We ran HSE06 hybrid DFT on the (110) surface of TiTaMoIr [F-43m] (4.4 Å film) and found that its vacuum work function is 4.42 eV.
We ran r²SCAN+SOC on Y<sub>2</sub>SbTe(110) surface [P4/mmm] (18.3 Å thin film) (remark: doubtful) and found that its vacuum work function is 3.22 eV.
When the (100) surface of Hf2RuGe2 [P4/mbm] (6.4 Å film) is calculated with DFT (PBEsol), the vacuum work function is 4.26 eV.
We ran HSE06 hybrid DFT on a (110) slab of Ti<sub>3</sub>RhPt<sub>2</sub> (film thickness ca. 8 Å, Miller indices {110} in the underlying tetragonal lattice, Pd substitution at the outermost Pt positions) (remark: doubtful) and found that its vacuum work function is 4.04 eV.
When a two-dimensional (2D) nanosheet of HfTaNb<sub>2</sub>S<sub>8</sub> [C2/m] (2-layer slab) is calculated with rVV10, the vacuum work function is 5.66 eV.
We ran r2SCAN meta-GGA on the (110) surface of Zr4Ag [I4/m] (15.1 Å film) and found that its vacuum work function is 3.35 eV.
We ran MGGAC on a (10-10) slab of Mg<sub>5</sub>Bi (~8 Å slab cut parallel to the {11-20} planes of the hexagonal parent structure) and found that its vacuum work function is 3.44 eV.
We ran r²SCAN+rVV10 on NiSiP<sub>2</sub>(11-20) surface [P3m1] (8.6 Å thin film) and found that its vacuum work function is 5.16 eV.
When V<sub>2</sub>AlN(11-20) surface [R-3m] (5.7 Å thin film) is calculated with HSE06 hybrid DFT, the vacuum work function is 3.76 eV.
We ran optB88-vdW on Pd<sub>2</sub>Te<sub>3</sub>(11-20) surface [R-3m] (6.0 Å thin film) and found that its vacuum work function is 4.84 eV.
We ran r2SCAN meta-GGA on AlBiS<sub>2</sub>(010) surface [P2/c] (10.5 Å thin film) and found that its vacuum work function is 5.08 eV.
We ran HSE06 hybrid DFT on Ta<sub>4</sub>Mo<sub>3</sub>(11-20) surface [R3m] (11.3 Å thin film) and found that its vacuum work function is 4.78 eV.
We ran DFT-LDA on a (100) slab of BaRhPdSb<sub>2</sub> (about 9 Å thick, orientation given in the ordered crystal's axes, with nickel in place of the outermost rhodium) and found that its vacuum work function is 4.03 eV.
When the (100) surface of BaMgAg2In [I-4m2] (9.0 Å film) is calculated with GAM, the vacuum work function is 3.14 eV.
When CaCuIn(10-10) surface [P-62m] (19.1 Å thin film) is calculated with DFT-LDA, the vacuum work function is 2.99 eV.
When Mo<sub>2</sub>Pd<sub>3</sub>(001) surface [I4/mmm] (9.9 Å thin film) is calculated with r2SCAN meta-GGA, the vacuum work function is 4.19 eV.
When the (10-10) surface of Sc2Rh3Ga [P-3m1] (11.4 Å film) is calculated with r2SCAN meta-GGA, the vacuum work function is 3.80 eV.
When the (001) surface of Zr4N5 [C2/m] (20.4 Å film) is calculated with HSE06 hybrid DFT, the vacuum work function is 3.35 eV.
When RhCo<sub>4</sub>(10-11) surface [R-3m] (6.6 Å thin film) is calculated with DFT (PBEsol), the vacuum work function is 4.67 eV.
When the (100) surface of V10Mn [C2/m] (13.7 Å film) is calculated with OFR2, the vacuum work function is 3.86 eV.
When Mg<sub>2</sub>Zr<sub>2</sub>Zn(001) surface [I4/mmm] (10.3 Å thin film) is calculated with r²SCAN+D3(BJ), the vacuum work function is 2.90 eV.
We ran DFT (PBEsol) on the (110) surface of Ni [Fm-3m] (7.3 Å film) and found that its vacuum work function is 4.58 eV. Measurements on the (110) surface of Ni (Fm-3m) find a work function of 5.04 eV (fcc, single crystal, (110) face, photoemission).
We ran DFT-LDA on a (110) slab of MgScAu<sub>2</sub> (approximately 9 Å thick, with Ag on the outermost Au sites) and found that its vacuum work function is 3.99 eV.
When the (11-20) surface of BaPtAl2 [R3m] (8.7 Å film) is calculated with rMS-RPBEl, the vacuum work function is 2.84 eV.
We ran HSE06 hybrid DFT on a (110) slab of Sc<sub>3</sub>Pd<sub>2</sub>Zn (approximately 9 Å thick, with Ni on the outermost Pd sites) and found that its vacuum work function is 3.48 eV.
We ran r2SCAN meta-GGA on a (0001) slab of Pt<sub>3</sub>Zn<sub>2</sub> (film thickness ~11 Å, {111}-oriented with respect to the parent cubic axes, Rh in place of the outermost Pt) and found that its vacuum work function is 5.14 eV.
We ran DFT (PBEsol) on the (110) surface of VMn2Zn [P4/mmm] (4.1 Å film) (remark: doubtful) and found that its vacuum work function is 4.72 eV.
When Ag<sub>5</sub>Cu<sub>4</sub>(010) surface [Fmm2] (17.6 Å thin film) is calculated with SCAN+rVV10, the vacuum work function is 4.42 eV.
We ran DFT (PBEsol) on TaMo<sub>8</sub>(100) surface [I4/mmm] (9.4 Å thin film) and found that its vacuum work function is 4.05 eV.
When the (111) surface of Pd3Ag [Pm-3m] (6.8 Å film) is calculated with DFT (PBEsol), the vacuum work function is 5.26 eV.
When a (111) slab of YbPb<sub>3</sub> (approximately 8 Å thick, with In on the outermost Pb sites) is calculated with DFT (PBEsol), the vacuum work function is 3.72 eV.
When the (110) surface of MnFeAl2 [Fm-3m] (8.2 Å film) is calculated with HSE06 hybrid DFT (remark: doubtful), the vacuum work function is 4.64 eV.